Computed values

## Ni substituting for Al at the Σ3 (111)[1-10] symmetric tilt grain boundary in CsCl-type RuAl, solute coverage 6.49 atoms/nm²
PBEsol + Landauer transport results
remark: the same calculation in r2SCAN missed its lab check on pure metals' clean boundaries; the functionals differ widely on the added resistance; the functionals differ on the solute's moment; may not be converged; its magnetic state is unsure
specific resistance of the spin-up channel: 3.52 fΩ m²
specific resistance, ↓ spin channel only: 3.52 fΩ m²

## manganese replacing aluminum at a Σ5 (210)[001] symmetrical tilt boundary in CsCl-structured NiAl, solute coverage 1.36 atoms/nm²
r2SCAN + Landauer transport results
remark: this method missed its lab check on pure metals' clean boundaries; what a magnetic solute adds depends strongly on the functional; may not be converged
specific resistance of the spin-up channel: 1.69 fΩ m²
specific resistance, ↓ spin channel only: 1.75 fΩ m²